W(110) (clean surface), reaction Mo(cht)(CO)3 → C10H7MoO3* + H* (by C-H scission; Mo(cht)(CO)3 = tricarbonyl(cycloheptatriene)molybdenum), 1.13 nm² supercell, gas pressure 10 Pa
functional: transition-state theory on r²SCAN+rVV10
remark: this method missed its lab check on sticking probabilities; the adsorbed molecule has a nearly broken bond
log10 of the net rate per site in s⁻¹, ignoring competing reactions (150 °C): 4.2
log10 of the net rate per site in s⁻¹, ignoring competing reactions (250 °C): 4.1
log10 of the net rate per site in s⁻¹, ignoring competing reactions (350 °C): 4.1
log10 of the net rate per site in s⁻¹, ignoring competing reactions (450 °C): 4.1

Cu(111) (clean surface), reaction Hf(NMe2)4 → Hf(NMe2)3* + NMe2* (Hf(NMe2)4 = tetrakis(dimethylamido)hafnium) at a full inhibitor layer of acetic acid (bound by AcOH → C2H3O2* + ½ H2; 6.7 per nm²), less one molecule per cell,, 1.48 nm² supercell, gas pressure 10 Pa
functional: transition-state theory on rev-vdW-DF2//r²SCAN+rVV10
remark: not checked against measurements; the inhibitors move aside, over an unknown barrier; the product can fall back, so it assumes a further step that takes 1 s; with estimated vibrations
log10 of the net rate per site in s⁻¹, ignoring competing reactions (150 °C): -18.0
log10 of the net rate per site in s⁻¹, ignoring competing reactions (250 °C): -18.1
log10 of the net rate per site in s⁻¹, ignoring competing reactions (350 °C): -18.2

Ru(0001) (clean surface), reaction Ru(C6H6)(chd) → Ru(chd)* + C6H6* (Ru(C6H6)(chd) = (benzene)(1,3-cyclohexadiene)ruthenium) at a full inhibitor layer of acetic acid (bound by AcOH → C2H3O2* + ½ H2; 7.6 per nm²), less one molecule per cell,, 1.57 nm² supercell, gas pressure 10 Pa
functional: transition-state theory on optB88-vdW//r²SCAN+rVV10
remark: not checked against measurements; a structure isn't fully relaxed; a surface atom is drawn up, over an unknown barrier; from a constrained structure, not a true saddle; its electronic state is in doubt; the final products' energy is unknown; with estimated vibrations
log10 of the net rate per site in s⁻¹, ignoring competing reactions (150 °C): -73.1
log10 of the net rate per site in s⁻¹, ignoring competing reactions (250 °C): -59.6
log10 of the net rate per site in s⁻¹, ignoring competing reactions (350 °C): -50.3

amorphous HfO2 with 6.7 OH per nm², reaction Hf(NMe2)4 → HfC8H24N4(H)* (in which the surface's O-H bond parts, with what it took from the surface in brackets; Hf(NMe2)4 = tetrakis(dimethylamido)hafnium) at a full inhibitor layer of bis(dimethylamino)dimethylsilane (bound by SiMe2(NMe2)2 + H* → SiC4H12N* + C2H7N; 1.7 per nm²), less one molecule per cell,, 1.19 nm² cell, gas at 10 Pa
functional: transition-state theory on r²SCAN+rVV10
remark: not checked against measurements; one patch of a glass that a learned potential made; other bonds change too; the product can fall back, so it assumes a further step that takes 1 s; with estimated vibrations
log10 of the net rate per site in s⁻¹, ignoring competing reactions (150 °C): 4.1
log10 of the net rate per site in s⁻¹, ignoring competing reactions (250 °C): 4.1
log10 of the net rate per site in s⁻¹, ignoring competing reactions (350 °C): 3.3

(110) face of silicon in which every outermost atom carries one hydrogen atom, reaction Si-H* + SiCl4 → Si-Cl* + SiHCl3, 1.25 nm² supercell, gas pressure 10 Pa
functional: transition-state theory on HSE06-D3(BJ)//r²SCAN+rVV10
remark: r2SCAN+rVV10 missed its lab check on sticking probabilities
log10 of the net rate per site in s⁻¹, ignoring competing reactions (150 °C): -18.1
log10 of the net rate per site in s⁻¹, ignoring competing reactions (250 °C): -14.6
log10 of the net rate per site in s⁻¹, ignoring competing reactions (350 °C): -12.2
log10 of the net rate per site in s⁻¹, ignoring competing reactions (450 °C): -10.5

bare C54-TiSi2(001), reaction [C2H5O]* + HfCl4 → Cl* + [C2H5O]HfCl3 at a full inhibitor layer of ethanol (bound by EtOH → C2H5O* + H*; 5.1 per nm²), 1.57 nm² cell, gas at 10 Pa
functional: transition-state theory on rev-vdW-DF2//r²SCAN+rVV10
remark: not checked against measurements; the slab has a lower form; with estimated vibrations
log10 of the net rate per site in s⁻¹, ignoring competing reactions (150 °C): -8.0
log10 of the net rate per site in s⁻¹, ignoring competing reactions (250 °C): -6.6
log10 of the net rate per site in s⁻¹, ignoring competing reactions (350 °C): -5.6

bare Mo(110), reaction MoCl5 → MoCl4* + Cl* at a full inhibitor layer of pyrrole (bound by pyrrole → C4H4N* + ½ H2; 4.6 per nm²), 1.54 nm² cell, gas at 10 Pa
functional: transition-state theory on optB88-vdW//r²SCAN+rVV10
remark: not checked against measurements; each molecule is taken to wait as the bound ion; from a constrained structure, not a true saddle; the adsorbed precursor is ionized, so this holds only at about one per cell; the inhibitors move aside, over an unknown barrier; the product can fall back, so it assumes a further step that takes 1 s; the top may be a constrained point on the way into the layer; with estimated vibrations
log10 of the net rate per site in s⁻¹, ignoring competing reactions (250 °C): -4.1
log10 of the net rate per site in s⁻¹, ignoring competing reactions (400 °C): -2.4
log10 of the net rate per site in s⁻¹, ignoring competing reactions (550 °C): -3.1

amorphous Si3N4 with surface densities of 4.3 NH2 and 4.3 NH per nm², reaction N-H* + Ru(tmm)(CO)3 → N-Ru(CO)3(tmm·H)* (Ru(tmm)(CO)3 = tricarbonyl(trimethylenemethane)ruthenium) at a full inhibitor layer of pivalic acid (bound by tBuCOOH + NH2* → C5H9O2* + NH3; 3.4 per nm²), less one molecule per cell,, 1.16 nm² supercell, gas pressure 10 Pa
functional: transition-state theory on ωB97M-V//r²SCAN+rVV10
remark: not checked against measurements; from a constrained structure, not a true saddle; its edge-sharing tetrahedra may be unusually reactive; one patch of a glass that a learned potential made; the product can fall back, so it assumes a further step that takes 1 s; the slab has a lower form; with estimated vibrations
log10 of the net rate per site in s⁻¹, ignoring competing reactions (150 °C): -23.8
log10 of the net rate per site in s⁻¹, ignoring competing reactions (250 °C): -21.9
log10 of the net rate per site in s⁻¹, ignoring competing reactions (350 °C): -20.5

a-Al2O3 with an OH site density of 7.2 sites/nm², reaction [C4H10O3Si]H* + MoO2Cl2 → [C4H10O3Si]MoO2Cl* + HCl at a full inhibitor layer of butyltrihydroxysilane (bound by Si(nBu)(OH)3 + OH* → SiC4H11O3* + H2O; 3.6 per nm²), 1.11 nm² supercell, gas pressure 10 Pa
functional: transition-state theory on HSE06-D3(BJ)//r²SCAN+rVV10
remark: not checked against measurements; an unconfirmed saddle; one patch of a glass that a learned potential made; the slab has a lower form; with estimated vibrations
log10 of the net rate per site in s⁻¹, ignoring competing reactions (250 °C): -0.9
log10 of the net rate per site in s⁻¹, ignoring competing reactions (400 °C): -0.8
log10 of the net rate per site in s⁻¹, ignoring competing reactions (550 °C): -0.6

a-SiO2 with an OH site density of 4.1 sites/nm², reaction O-H* + HfCpCl3 → O-Hf(C5H5)Cl2* + HCl (HfCpCl3 = trichloro(cyclopentadienyl)hafnium) at a full inhibitor layer of bis(dimethylamino)dimethylsilane (bound by SiMe2(NMe2)2 + H* → SiC4H12N* + C2H7N; 2.1 per nm²), 1.45 nm² supercell, gas pressure 10 Pa
functional: transition-state theory on rev-vdW-DF2//r²SCAN+rVV10
remark: not checked against measurements; one patch of a glass that a learned potential made; the slab has a lower form; with estimated vibrations
log10 of the net rate per site in s⁻¹, ignoring competing reactions (150 °C): -8.1
log10 of the net rate per site in s⁻¹, ignoring competing reactions (250 °C): -7.1
log10 of the net rate per site in s⁻¹, ignoring competing reactions (350 °C): -6.4

O-covered TiN(111) (1 ML O in the sites the next N layer would occupy), 1/3 of the O carrying H, reaction Ru(tmm)(CO)3 → Ru(tmm)(CO)2* + CO (Ru(tmm)(CO)3 = tricarbonyl(trimethylenemethane)ruthenium) at a full inhibitor layer of trimethoxy(propyl)silane (bound by Si(nPr)(OMe)3 + H* → SiC5H13O2* + CH4O; 1.8 per nm²), less one molecule per cell,, 1.62 nm² supercell, gas pressure 10 Pa
functional: transition-state theory on rev-vdW-DF2//r²SCAN+rVV10
remark: not checked against measurements; a spectator ligand has slipped on or left its metal; from a constrained structure, not a true saddle; other bonds change too; the top may be a constrained point on the way into the layer; with estimated vibrations
log10 of the net rate per site in s⁻¹, ignoring competing reactions (150 °C): -18.9
log10 of the net rate per site in s⁻¹, ignoring competing reactions (250 °C): -15.3
log10 of the net rate per site in s⁻¹, ignoring competing reactions (350 °C): -12.9

Cu2O(100) surface bearing 5.6 bridging OH groups per nm², representing the native oxide of copper, reaction O-[C4H12NSi]* + Hf(NMe2)4 → O-Hf(NMe2)3* + [C4H12NSi]NMe2 (Hf(NMe2)4 = tetrakis(dimethylamido)hafnium) at a full inhibitor layer of bis(dimethylamino)dimethylsilane (bound by SiMe2(NMe2)2 + H* → SiC4H12N* + C2H7N; 1.4 per nm²), 1.43 nm² supercell, gas pressure 10 Pa
functional: transition-state theory on r²SCAN+rVV10
remark: not checked against measurements; a higher saddle may lie on the way; an unconfirmed saddle; other bonds change too; with estimated vibrations
log10 of the net rate per site in s⁻¹, ignoring competing reactions (150 °C): -13.7
log10 of the net rate per site in s⁻¹, ignoring competing reactions (250 °C): -12.1
log10 of the net rate per site in s⁻¹, ignoring competing reactions (350 °C): -11.0